Q: What does binary-encounter-Bethe (BEB) theory on G0W0 levels//ωB97X-D3(BJ) give for gaseous SO (name: sulfur monoxide) (remark: not checked against measurements)?
A: The kiz (Maxwellian, Te = 2 eV) is 8.5e-17 m³/s, the kiz (Maxwellian, Te = 3 eV) is 7.5e-16 m³/s, the kiz (Maxwellian, Te = 5 eV) is 5.3e-15 m³/s and the kiz (Maxwellian, Te = 10 eV) is 2.9e-14 m³/s.

Q: What does r²SCAN on HSE06 geometries give for a vacancy on the boron sublattice adjacent to a carbon-on-boron substitution in BN (F-43m) (charge -1, spin 1/2, about Cs symmetry, nucleus: N with 3 B at 1.47 to 1.48 Å, 2.75 Å from the atom with the most spin, mean of 2 alike)?
A: The CQ(¹⁴N) is -2.54 MHz and the Voronoi spin population of the atom is 0.102 electrons.

Q: What does HSE06 on r²SCAN geometries give for an O atom (bonded to 3 In and 1 Ga at 2.14 to 2.29 Å) in a-In-Ga-O (cation ratio In:Ga = 2:1) (quenched structure 3, no defects) (remark: such values missed their lab check; a learned potential made the glass)?
A: The NQCC C_Q for ¹⁷O is 3.11 MHz.

Task: estimate the rev-vdW-DF2 result for the surface reaction MoF5* + Si* → MoF4* + SiF* on tetragonal MoSi2(110) with a mixed Mo/Si surface termination (remark: this method missed its lab check; a much lower path may exist).
Answer: activation barrier from reactants adsorbed at infinite separation 1.15 eV